Calculations on CsCl-type PdLi with DFT-PBEsol yield a density of states within about 0.2 eV of the Fermi level of 0.355 states/eV per atom and a mean Fermi velocity of 7.580 10⁵ m/s.
Calculations on Ti5Cu (Cmmm) with DFT-HSE06 yield a density of states within about 0.2 eV of the Fermi level of 0.790 states/eV per atom, a shear modulus (Hill average) of 51.32 GPa, a Young's modulus (Hill average) of 134.9 GPa, a Poisson's ratio (Hill average) of 0.314, a longitudinal speed of sound in a polycrystal of 6.065 km/s and a transverse speed of sound in a polycrystal of 3.157 km/s.
Calculations on Ag6InSn (Fm-3m) with DFT-HSE06 yield a density of states within about 0.2 eV of the Fermi level of 0.216 states/eV per atom.
Calculations on CaMgAu2 (P4/mmm) (+1.2% shear strain between [100] and [001]) with MGGAC yield a density of states within about 0.2 eV of the Fermi level of 0.377 states/eV per atom and a mean Fermi velocity of 8.592 10⁵ m/s.
Calculations on In2SnSTe2 (P3m1) with WC yield a density of states within about 0.2 eV of the Fermi level of 0.471 states/eV per atom.
With DFT (LDA), we obtain for ZrGa2Ge (P4/mmm) a density of states within about 0.2 eV of the Fermi level of 0.440 states/eV per atom.
With WC, we obtain for Pt7Ag (Fm-3m) (fixed Pt7Ni cell) (remark: doubtful) a density of states within about 0.2 eV of the Fermi level of 1.274 states/eV per atom.
With LAK, we obtain for YIrAl2 (Cmcm) a density of states within about 0.2 eV of the Fermi level of 0.563 states/eV per atom.
Calculations on Ta5Pd2 (I4/mmm) (+1.6% biaxial strain in the (001) plane) with LAK yield a density of states within about 0.2 eV of the Fermi level of 0.832 states/eV per atom.
Calculations on NiAs-type SnCu (P63/mmc) (+1% biaxial strain in the (0001) plane) with DFT-r2SCAN yield a density of states within about 0.2 eV of the Fermi level of 0.319 states/eV per atom, a mean Fermi velocity of 11.95 10⁵ m/s, an energy relative to the unstrained cell of 2.070 meV/atom and a mean in-plane stress, positive in tension of 1.728 GPa.
Calculations on Sr2AuIn3 (Cm) with DFT-PBEsol yield a density of states within about 0.2 eV of the Fermi level of 0.483 states/eV per atom, a shear modulus (Hill average) of 24.37 GPa, a Young's modulus (Hill average) of 62.46 GPa, a Drude plasma energy (mean over directions) of 3.387 eV, a resistivity times mean free path, ρλ (mean over directions) of 23.84 10⁻¹⁶ Ω m² and a Poisson's ratio (Hill average) of 0.281.
With DFT-PBEsol, we obtain for Ti2Ag (I4/mmm) (-1% [001] uniaxial strain) a density of states within about 0.2 eV of the Fermi level of 0.685 states/eV per atom, a mean Fermi velocity of 3.316 10⁵ m/s, an energy relative to the unstrained cell of -0.016 meV/atom and a uniaxial stress, positive in tension of -0.402 GPa.